Formula	Method	Remark	Result
freestanding monolayer h-BN with Ag substituted at the B site	r²SCAN+rVV10	depends on the cell's size; a lower bound, as the guest's own compounds aren't counted; not checked against measurements	formation energy of the neutral defect under B-rich conditions, with μ_Ag referenced to fcc Ag 9.39 eV; formation energy of the neutral defect under N-rich conditions, with μ_Ag referenced to fcc Ag 6.70 eV
Mo-site Re in free-standing 2H-MoSe₂ single layer	HSE06 hybrid DFT	a hybrid suits the metal reservoir poorly; a lower bound, as the guest's own compounds aren't counted; not checked against measurements	E_f(q = 0), Mo-rich, μ_Re = μ(hcp Re) 1.76 eV; E_f(q = 0), Se-rich, μ_Re = μ(hcp Re) -0.55 eV
substitutional defect Cd_Sn in an unsupported 1T-SnS₂ sheet one monolayer thick	HSE06 hybrid DFT	a lower bound, as the guest's own compounds aren't counted; not checked against measurements	E_f(q = 0), Sn-rich, μ_Cd = μ(hcp Cd) 1.77 eV; E_f(q = 0), S-rich, μ_Cd = μ(hcp Cd) 0.41 eV
V substituting for Mo in a free-standing 2H-MoS₂ monolayer	r²SCAN+rVV10	a lower bound, as the guest's own compounds aren't counted; not checked against measurements	neutral defect formation energy (Mo-rich, V from bcc V) 0.21 eV; neutral defect formation energy (S-rich, V from bcc V) -2.56 eV